Q: What does PBEsol give for neutral antisite Mg on the Ga sublattice (Mg_{Ga}) in MgNbOsGa (F-43m, no. 216) (32-atom simulation cell)?
A: The calculated largest gap near EF is 0.246 eV and the calculated energy separation between the highest filled and lowest empty states is 0.000 eV.

Q: What does rev-vdW-DF2 give for neutral antisite La on the Ir sublattice (La_{Ir}) in LaIrZn (Pnma, no. 62) (relative to the pure elements, supercell of 24 atoms) (remark: doubtful: it includes the strain energy of another functional's geometry)?
A: The E_f is 3.0 eV.

Task: estimate the LDA+SOC result for the (100) surface of PdFeOTe (P4/nmm, no. 129) (5.8 Å thick film).
Answer: density of electronic states g(E) within roughly 0.2 eV on either side of the Fermi level 0.800 states/eV per atom, largest atomic spin magnetic moment 3.080 μB and maximum absolute site-resolved orbital moment m_orb 0.056 μB

Task: estimate the MS1 result for MnFe2Pt (I4/mmm) (remark: not the ground state).
Answer: net magnetization 2.3 μB per atom

Task: estimate the r2SCAN result for a neutral Cu vacancy (site 1 of 4) in RhPt2Cu8 (C2/m) (33-atom cell).
Answer: avg. 1NN radial relaxation around the defect (+ outward, − inward) -0.023 Å and largest displacement of a host atom 0.063 Å

Q: What does BEEF-vdW give for a neutral Cu vacancy in Ta3Ru4Cu (Pmmm) (32-atom cell, from the pure elements) (remark: doubtful: it includes the strain energy of another functional's geometry)?
A: The E_f is 1.6 eV.

Q: What does HSE06 give for an As-on-Sb substitution (As_{Sb}) in Sc3Sb2Te (C2/m, no. 12) (1 of 10 replaced)?
A: The density of electronic states g(E) within roughly 0.4 eV on either side of the Fermi level is 0.314 states/eV per atom.

Task: estimate the SG4 result for Cu3Sn2Bi (P63/mmc, no. 194).
Answer: density of electronic states g(E) within roughly 0.4 eV on either side of the Fermi level 0.399 states/eV per atom

Task: estimate the HSE06 result for the (11-20) surface of PtAu3 (R-3m, no. 166) (5.7 Å thick film).
Answer: calculated band gap 0.0 eV

Q: What does PET-OMat-S (machine-learned potential) give for a Co-on-Rh substitution (Co_{Rh}) in Mg3Rh2PdIn3 (P-62m, no. 189) (1 of 6 replaced)?
A: The substitution energy is 1.4 eV.

Task: estimate the r2SCAN result for the (100) surface of BaScAu (P4/nmm, no. 129) (14.5 Å thick film).
Answer: density of electronic states g(E) within roughly 0.2 eV on either side of the Fermi level 1.350 states/eV per atom

Task: estimate the r2SCAN result for a neutral Hf vacancy in Hf2GaN (P63/mmc) (32-atom cell).
Answer: density of electronic states g(E) within roughly 0.4 eV on either side of the Fermi level 0.290 states/eV per atom

Task: estimate the rMS-RPBEl result for the (110) surface of NbAu2Ag (P4/mmm, no. 123) (6.1 Å thick film) (remark: doubtful: it includes the strain energy of another functional's geometry).
Answer: specific surface energy 1.4 J/m2

Task: estimate the r2SCAN result for a film, in (001) orientation, of Ra2AuO3 (thickness t ≈ 13 Å (ordered-cell indices), Sr substitution at the outermost Ra sites).
Answer: electron work function 2.1 eV

Q: What does rVV10 give for a 2D sheet of Mo3S2Se3Te (Cm, no. 8) (1-layer slab)?
A: The ΔEf is -0.5 eV/atom.

Q: What does PBEsol give for Cr substituting for Al in B20 PtAl (P213) (1 in 16)?
A: The density of electronic states g(E) within roughly 0.4 eV on either side of the Fermi level is 0.278 states/eV per atom, the spin polarization near EF is 35.01 %, the total magnetic moment per cell is 2.795 μB and the largest atomic spin magnetic moment is 2.866 μB.